Calculated properties

Calculations on the gas-phase proton-transfer reaction WO(NH₂)₃Cl + NH₃ → WO(NH₂)₄ + HCl with ωB97X-D3(BJ) yield a distance between the W and Cl atoms of the reacting bond in the first reactant of 2.47 Å, a Mayer's bond order for the reacting tungsten-chlorine bond in the first-listed reactant of 0.73, a Hirshfeld partial charge on the W atom of the first reactant of 0.76 e, a reacting H-N bond distance in reactant 2 of 1.01 Å and a H–N Mayer bond order in the second reactant (reacting bond) of 1.00. Calculations on the reactant complex of the gas-phase ligand exchange WHCl4 + AlH3 → WH2Cl3 + AlH2Cl (doublet) with ωB97X-D3(BJ) yield a W–Cl separation for the bond that undergoes scission in the reaction of 2.30 Å, a Mayer bond order for the tungsten–chlorine bond that undergoes cleavage in the reaction of 1.15, an Al–H separation for the bond that undergoes scission in the reaction of 1.73 Å, a Mayer bond order for the aluminum–hydrogen bond that undergoes cleavage in the reaction of 0.38, a W–H separation for the bond created by the reaction of 1.80 Å and a W-H MBO (bond formed on reaction) of 0.53. With ωB97X-D3(BJ), we obtain for the reactant complex of the gas-phase ligand exchange WO2Cl2 + AlH(CH3)2 → WH(O)2Cl + Al(CH3)2Cl (singlet) a W–Cl separation for the bond that undergoes scission in the reaction of 2.30 Å, a Mayer bond order for the tungsten–chlorine bond that undergoes cleavage in the reaction of 1.09, an Al–H separation for the bond that undergoes scission in the reaction of 1.87 Å, a Mayer bond order for the aluminum–hydrogen bond that undergoes cleavage in the reaction of 0.26, a W–H separation for the bond created by the reaction of 1.80 Å and a W-H MBO (bond formed on reaction) of 0.66. Calculations on the gas-phase protolysis WO2(OH)Cl + H2O → WO2(OH)2 + HCl with ωB97X-D3(BJ) yield a distance between the W and Cl atoms of the reacting bond in the first reactant of 2.27 Å, a Mayer's bond order for the reacting tungsten-chlorine bond in the first-listed reactant of 1.06, a Hirshfeld partial charge on the W atom of the first reactant of 0.85 e, a reacting H-O bond distance in reactant 2 of 0.96 Å and a H–O Mayer bond order in the second reactant (reacting bond) of 1.00. With ωB97X-D3(BJ), we obtain for the gas-phase proton-transfer reaction WCl₅I + HI → WCl₄I₂ + HCl a distance between the W and Cl atoms of the reacting bond in the first reactant of 2.29 Å, a Mayer's bond order for the reacting tungsten-chlorine bond in the first-listed reactant of 1.14, a Hirshfeld partial charge on the W atom of the first reactant of 0.53 e, a reacting H-I bond distance in reactant 2 of 1.61 Å and a H–I Mayer bond order in the second reactant (reacting bond) of 0.99. With ωB97X-D3(BJ), we obtain for the reactant complex of the gas-phase ligand exchange WH2(O)Cl2 + AlH3 → WH3(O)Cl + AlH2Cl (singlet) a W–Cl separation for the bond that undergoes scission in the reaction of 2.28 Å, a Mayer bond order for the tungsten–chlorine bond that undergoes cleavage in the reaction of 1.15, an Al–H separation for the bond that undergoes scission in the reaction of 1.79 Å, a Mayer bond order for the aluminum–hydrogen bond that undergoes cleavage in the reaction of 0.35, a W–H separation for the bond created by the reaction of 1.82 Å and a W-H MBO (bond formed on reaction) of 0.56. With ωB97X-D3(BJ), we obtain for the reactant complex of the gas-phase protolysis WCl5 + PH3 → W(PH2)Cl4 + HCl (doublet) a W–Cl separation for the bond that undergoes scission in the reaction of 2.27 Å, a Mayer bond order for the tungsten–chlorine bond that undergoes cleavage in the reaction of 1.14, a H–P separation for the bond that undergoes scission in the reaction of 1.41 Å, a Mayer bond order for the hydrogen–phosphorus bond that undergoes cleavage in the reaction of 0.95, a W–P separation for the bond created by the reaction of 2.54 Å and a W-P MBO (bond formed on reaction) of 0.67.